First-principles data

Formula & Space group & System & Theory & Remark & Result \\
\hline
silanol-terminated SiO$_2$(101) in the α-cristobalite structure, α$_{OH}$ = 4.9 OH/nm² (single silanols only) & - & reaction O-AlMe(OiPr)* + H → O-Al(OiPr)(CH2)* + H2 (hydrogen abstraction by a radical; following O-H* + AlMe2(OiPr) → O-AlMe(OiPr)* + CH4; the grafted Al is bonded to one O and one OH of the surface), slab model with a 1.63 nm² lateral cell & ωB97M-V//r²SCAN+rVV10 & not checked against measurements & E$_{ads}$ before reaction (negative = bound) 0.06 eV; energy of the separated products relative to the separated reactants -0.06 eV; pre-desorption reaction energy, from separated reactants to adsorbed products -0.15 eV; ΔE$_{des}$ of the gaseous product 0.10 eV \\
Si$_3$N$_4$ & P6$_3$/m & β-Si$_3$N$_4$ structure, uniaxial tensile stress along [2$\bar{1}$$\bar{1}$0] & r²SCAN & - & ε$_{trans}$ along [0001] at ε$_{axial}$ = +23.8% -0.6 %; ε$_{trans}$ along [0001] at ε$_{axial}$ = +25% -0.6 % \\
C$_2$H$_2$ adsorbed on the clean Mo(110) surface & - & coverage 0.89 × 10¹⁴ cm⁻², molecular state & rev-vdW-DF2 & - & shortest bond from adsorbate C to surface Mo 2.16 angstrom \\
amorphous HfO2 with 6.7 OH per nm² & - & reaction InMe3 → InMe2* + Me* (InMe3 = trimethylindium), 1.19 nm² cell & HSE06-D3(BJ)//r²SCAN+rVV10 & r2SCAN+rVV10 missed its lab check on barriers; one patch of a glass that a learned potential made; the saddle may be that of another motion & energy barrier with respect to the adsorbed state 0.46 eV; TS energy relative to separated reactants -0.91 eV \\
bare (100) face of MgO & - & N atom (bonded to 2 H and C, and to Mg of the surface) of intact adsorbed aniline, coverage 0.71 × 10¹⁴ cm⁻² & PBEsol ΔSCF on r²SCAN+rVV10 geometries & not checked against measurements & N 1s binding energy minus that of N bonded to 2 H and C in gas-phase aniline -0.20 eV \\
amorphous In-Ga-Zn oxide (In:Ga:Zn = 2:1:1) & - & In atom (with a share of the trapped electrons; neighbours O at 2.09, 2.12, 2.19 and 2.53 Å; nearest metal In at 2.93 Å; 4.32 Å from the defect) at interstitial H (charge -1; as a hydroxyl; nearest metals Ga at 2.5 Å, Ga at 2.6 Å, In at 2.7 Å, In at 2.7 Å and In at 2.8 Å) & r²SCAN & not checked against measurements; a learned potential made the glass; metals trap two of the electrons, and in HSE06 such forms are almost never as stable as charge +1; includes a lasting rearrangement of the glass; without the cell's charged background, about 0.2 eV higher per unit of positive charge; with the core hole its sign may differ & In 1s binding energy shift in the initial-state approximation, relative to the In mean in the pristine film 0.72 eV; initial-state chemical shift of the In 1s XPS binding energy from the same atom's defect-free value 0.53 eV \\
gaseous SOBr & - & name: bromooxosulfur & ωB97M-V without VV10//ωB97X-D3(BJ) & not checked against measurements & mean static electronic polarisability 7.20 Å^3 \\
4H-SiC & P63mc & B on C's site next to interstitial O, 4H polytype, charge +2, spin 1/2, on the quasi-cubic site of C, about Cs symmetry, nucleus: O with 1 B at 1.32 Å and 2 Si at 1.80 to 1.83 Å, part of the defect, 1.32 Å from the atom with the most spin & PBEsol on HSE06 geometries & - & isotropic hyperfine parameter a for ¹⁷O -4.72 MHz; anisotropic part b of the ¹⁷O hyperfine interaction (A∥ = a$_{iso}$ + 2b) -18.3 MHz; C$_Q$(¹⁷O) 6.00 MHz; net unpaired spin inside the atomic Voronoi polyhedron 0.102 electrons \\
gaseous W(PF3)2⁺ & - & quartet, cation of: bis(trifluorophosphine)tungsten & B2GP-PLYP-D3(BJ)//ωB97X-D3(BJ) & the doublet is spin-contaminated, so the true gap may differ much; a ground state's spin is unsure & E$_{elec}$(S = 1/2) − E$_{elec}$(S = 3/2) 0.54 eV \\
GaMe3 adsorbed on hydroxylated wurtzite ZnO(0001), with 5.6 bridging OH per nm² & - & coverage 0.92 per nm², reacted: split into GaC2H6 (on O) and CH3 (on Zn), 1 Ga-C bond opened & rev-vdW-DF2//r²SCAN+rVV10 & not checked against measurements; the slab has an unscreened polarization field; other products may be lower & energy of reactive adsorption from the gas phase, negative for exothermic adsorption -1.89 eV \\
YSi & Cmcm & Y–vacancy pair on the Si sublattice & RPBE & the same calculation in r2SCAN missed its lab check on diffusion in compounds; a lower path may exist & migration energy E$_m$ (∥ b) 3.82 eV; b-axis diffusion activation energy, E$_f$ + E$_m$, stoichiometric crystal at 300 °C 8.73 eV \\
polar orthorhombic (Pca21) ZrO2 with Gd on 6.25% of the cation sites and compensating vacancies on 1.56% of the O sites & - & (111) film at -1% biaxial strain, one quasi-random Zr30Gd2O63 cell & DFT-LDA & not checked against measurements & cell parameter a 5.167 angstrom; b 5.038 angstrom; unit-cell dimension along the c axis 5.077 angstrom \\
first intermediate in the aqueous cleavage of the Si-O bond of Si(OSiH3)F2-OSiH3 (a cluster model of SiO2) by HF with H3PO4 & - & 3 further explicit waters, etchant at 1 mol/L, its parts already together, associative path; at this point: adduct & ωB97M-V/SMD//B3LYP-D4 & - & Wiberg index of the scissile Si–O bond to the leaving group 0.64; IAO net charge q(Si) of the central atom 2.00 e; IAO atomic charge on the departing O atom -0.98 e \\
gaseous GeMe3(NMe2)⁺ & - & doublet, cation of: (dimethylamino)trimethylgermane & ωB97X-D3(BJ) & - & E$_{ZPE}$ 5.229 eV \\
thermal ALD, film: Mo$_3$Si, starting surface: Mo$_3$Si(110), Si-terminated, pulse sequence: MoCl$_4$, SiH$_4$ & - & doses: 10 Pa for 2 s then 100 Pa for 10 s, with 5 s purges & a mean-field microkinetic model on optB88-vdW//rev-vdW-DF2 (worse than guessing on published processes) & this model missed its lab check; some by-products' volatility is assumed; self-limited growth, off the film's composition & net growth per cycle (GPC) of Mo at 100 °C 3.2 atoms/nm²; net growth per cycle (GPC) of Si at 100 °C 6.4 atoms/nm² \\
monoclinic Ga$_2$O$_3$ & - & substitutional C on the O site, charge +1, spin 1/2, on the O site with 3 Ga at a mean 1.87 Å, about Cs symmetry, nucleus: O with 1 C at 1.45 Å and 2 Ga at 1.99 to 2.00 Å, 1.45 Å from the atom with the most spin & HSE & this charge is never the stable one & smallest-magnitude principal value of the ¹⁷O hyperfine tensor 4.81 MHz; intermediate-magnitude principal value of the ¹⁷O hyperfine tensor 6.53 MHz; largest-magnitude principal value of the ¹⁷O hyperfine tensor -29.8 MHz; core correction A$_{1c}$ to the ¹⁷O Fermi-contact hyperfine coupling 8.12 MHz \\